Calculated properties

With PBEsol, we obtain for Si: silicon with 1 C, 2 N and 1 H added, and 1 Si removed, in charge state +1, structure 1f3f2a a relative energy (starting structure = 0) of -0.62 eV.